r²SCAN predicts that Hf9Ta7N24 [P-1] has a formation energy of -1.6 eV/atom.
HSE06+D3 predicts that Ge2TeI2 [R-3m] has a computed band gap of 1.5 eV.
r²SCAN gives the (103) CaPt2Al2 surface [I4/mmm] a work function of 3.9 eV.
r2SCAN+rVV10 predicts that the (100) LuGeSe3 surface [P2_1/c] has a surface energy of 0.4 J/m2.
r²SCAN gives Hf2TiO6 [C2/c] a volume of 11 Å³/atom.
r²SCAN gives magnesium scandium selenide spinel a binding energy of a hydrogen-like donor of 39.9 meV, an orbital radius of a hydrogen-like donor of 12.3 Å and a static permittivity that screens a point charge of 14.6.
r²SCAN predicts that Pt3AlSi5 [Imm2] has a magnetic moment of 0.0 μB/atom.
the study of doping limits (r2SCAN+rVV10, against HSE06's band edges) predicts that Cu2HgSnTe2S2 [C2] has a n-type doping limit below the conduction-band bottom of 0.21 eV, a p-type doping limit above the valence-band top of -0.02 eV and a lower doping limit of -0.02 eV.
r²SCAN gives Ti35N36 [P-31m] a volume of 10 Å³/atom.
r²SCAN gives the (001) WTe3O12 surface [P-1] (same orientation, cut at a different position) (remark: may be polar) a surface energy of 1.9 J/m2.
r2SCAN+rVV10 predicts that orthorhombic strontium stannate [Pnma] has a density of 6.42 g/cm³, an energy above competing phases of -51 meV/atom and a cohesive energy of 5.32 eV/atom. When SrSnO3 (Pnma) is measured, the density is 6.56 g/cm³ (orthorhombic, powder, X-ray density).
r2SCAN+rVV10 gives CsAuGa2S4 [P2/m] a magnetic moment of 0.0 μB/atom.